r²SCAN+rVV10 gives MoAs23Te24Se23Br (space group P1) a net magnetic moment of 0.0 μB per atom.
r²SCAN+rVV10 gives Ca₃EuSe₂S₂ (space group #139) (remark: the magnetic order is undecided) a net magnetic moment of 0.9 μB per atom.
HSE gives Ta2O5 (space group Pm-3m) a net magnetic moment of 0.0 μB per atom.
r²SCAN predicts that Nb₂N₃ (space group #206) (remark: the magnetic order is undecided) has a net magnetic moment of 0.1 μB per atom.
r²SCAN+rVV10 predicts that LiHCO3 (space group P21) has a net magnetic moment of 0.0 μB per atom.
r²SCAN+rVV10 predicts that Pd₂(SeO₃)(TeO₃) (space group #6) has a net magnetic moment of 0.0 μB per atom.
r²SCAN gives La₂Cr₂Co₁₂Si₃ (space group #166) a net magnetic moment of 0.8 μB per atom.
r²SCAN gives Y7As3Se6 (space group P-31m) a net magnetic moment of 0.0 μB per atom.